Task: estimate the HISS + one-dimensional multiphonon theory with HSE06 coupling result for Pb on Zr's site in monoclinic ZrO2 (P21/c) (net spin 1 μB at charge +1 and 0 μB at charge 0) (remark: the host also self-traps holes; from an extrapolated curve; near or past the s-wave limit, so it only shows fast capture; such values missed their lab check badly, and real capture can be far faster).
Answer: direct multiphonon capture cross-section at 300 K (hole capture at charge 0) 2.1e-14 cm²

Q: What does DD-r²SCAN + one-dimensional multiphonon theory with HSE06 coupling give for the carbon-magnesium pair (C<sub>i</sub>–Mg<sub>Si</sub>) in 4H-silicon carbide (P6<sub>3</sub>mc, hexagonal) (at a cubic (k) Si lattice site, total spin moment 1 μB in the -1 charge state and 0 μB in the -2 charge state) (remark: such values missed their lab check badly, and real capture can be far faster)?
A: The direct multiphonon capture cross-section at 300 K (electron capture at charge -1) is 3.6e-17 cm².

Q: What does HISS + one-dimensional multiphonon theory with HSE06 coupling give for the vacancy-gallium pair (V<sub>As</sub>–Ga<sub>As</sub>) in zinc-blende gallium(III) arsenide (F-43m, cubic) (spin magnetic moments of 1 and 0 μB in charge states -2 and -3, respectively, metastable in charge state -2) (remark: one charge is never the lowest (negative U); the same atoms are lower as another defect; such values missed their lab check badly, and real capture can be far faster)?
A: The direct multiphonon capture cross-section at 300 K (electron capture at charge -2) is 7.8e-20 cm².

Q: What does DD-r²SCAN + one-dimensional multiphonon theory with HSE06 coupling give for Pt on Si's site next to Sb on Si's site in diamond cubic Si (Fd-3m) (net spin 1 μB at charge 0 and 0 μB at charge -1) (remark: the spin is unsure; the carrier changes its orbital on the way; from an extrapolated curve; such values missed their lab check badly, and real capture can be far faster)?
A: The direct multiphonon capture cross-section at 300 K (electron capture at charge 0) is 7.5e-16 cm².